{"formula": "Ta4Cr3", "sg": "No. 139", "xc": "MACE-MPA-0 (machine-learned potential)", "G_VRH [GPa]": 88.39, "modulus of elasticity (Hill average) [GPa]": 236.2, "elastic stiffness constant C11 [GPa]": 430.1, "elastic stiffness constant C12 [GPa]": 154.0, "elastic stiffness constant C13 [GPa]": 149.5, "elastic stiffness constant C33 [GPa]": 400.7}
{"formula": "Cs2Al2As2S", "sg": "No. 12", "case": "cell parameters taken from Cs2Al2P2S", "xc": "PBEsol", "lowest Γ-point phonon frequency excluding acoustic modes (imaginary reported as negative) [cm⁻¹]": 49.46, "orientationally averaged electronic relative permittivity ε_r,∞": 6.547, "polarization-averaged long-wavelength refractive index": 2.559}
{"formula": "SnGeSi4", "sg": "I-4m2", "xc": "MS2", "atomic volume [Å³/atom]": 22.5}
{"formula": "LiMoOsAl", "sg": "F-43m", "case": "-2.4% biaxial strain in the (001) plane", "xc": "HSE06", "atomic volume [Å³/atom]": 13.3}